DFT results

According to r2SCAN, V_O + N near the interface of a-SiO2 on a-InGaZnO4 (a-InGaZnO4 side of interface 1, d = 0.8 Å) (remark: one site in one model; a lower structure may be missing; the passivant doesn't stay bonded at the defect; includes a wider rearrangement of the stack; an unsure charge correction; its depth differs with its charge; not checked against measurements) has a binding energy (positive if bound) relative to a free N atom (Fermi level at the VBM of amorphous InGaZnO4) of 5.21 eV and a binding energy (positive if bound) relative to a free N atom (Fermi level at mid-gap of amorphous InGaZnO4) of 3.70 eV.

At the HISS level, V_O + N near the interface of a-HfO2 on a-In3GaZn2O8 (a-In3GaZn2O8 side of interface 1, d = 6.4 Å) (remark: one site in one model; a lower structure may be missing; not checked against measurements) shows a binding energy (positive if bound) relative to a free N atom (Fermi level at the CBM of amorphous In3GaZn2O8) of 3.64 eV.

According to HISS, V_O + N near the interface of a-Al2O3 on a-InGaZnO4 (a-InGaZnO4 side of interface 1, d = 6.4 Å) (remark: one site in one model; the defect moves or rebonds away from this site; a lower structure may be missing; includes a wider rearrangement of the stack; not checked against measurements) has a binding energy (positive if bound) relative to a free N atom (charge +2 before and after) of 2.77 eV and a binding energy (positive if bound) relative to a free N atom (Fermi level at mid-gap of amorphous InGaZnO4) of 3.51 eV.

At the HISS level, V_O + N near the interface of a-HfO2 on a-InGa3Zn2O8 (a-HfO2 side of interface 2, d = 0.1 Å) (remark: one site in one model; not checked against measurements) shows a binding energy (positive if bound) relative to a free N atom (charge 0 before and after) of 3.77 eV.

According to HSE06, V_O + N near the interface of a-Al2O3 on a-InGa3Zn2O8 (a-Al2O3 side of interface 1, d = 5.2 Å) (remark: one site in one model; not checked against measurements) has a binding energy (positive if bound) relative to a free N atom (charge +1 before and after) of 4.30 eV and a binding energy (positive if bound) relative to a free N atom (charge 0 before and after) of 6.13 eV.